{"compound": "amorphous InGaZnO4", "system": "O atom (bonded to 1 Ga and 2 Zn; 2.83 Å from the defect) at an O vacancy holding one H (charge +1; as H on metal; the missing O was bonded to 2 In, 1 Ga and 1 Zn; nearest metals In at 2.0 Å, Zn at 2.1 Å, Ga at 2.2 Å, In at 2.8 Å and Zn at 3.2 Å)", "method": "LAK on r2SCAN geometries", "remark": "such values missed their lab check; a learned potential made the glass", "electric quadrupole coupling constant C_Q of the O-17 nucleus [MHz]": 5.37}